Computed values

formula & space group & case & theory & result \\
\hline
orthorhombic Lu$_{2}$RuP & Amm2 & - & HSE06 hybrid DFT & electronic DOS in a window of about ±0.2 eV centered on the Fermi energy 0.418 states/eV per atom; average v$_{F}$ 4.245 10⁵ m/s \\
monoclinic SrBiF$_{5}$ & C2/c & - & PET-MAD-S 1.6+D3(BJ) (machine-learned potential) & volume 14.2 Å^3/atom \\
monoclinic CaMo$_{2}$O$_{5}$ & P2$_{1}$/m & -1.5% biaxial strain in the (100) plane & r2SCAN meta-GGA & electronic DOS in a window of about ±0.4 eV centered on the Fermi energy 0.394 states/eV per atom; energy difference ΔE with respect to the unstrained lattice 4.830 meV per atom; mean in-plane stress (negative in compression) -4.065 GPa \\
hexagonal strontium nitride chloride & P6$_{3}$/mmc & - & evGW@r²SCAN & calculated E$_{g}$^dir 3.634 eV \\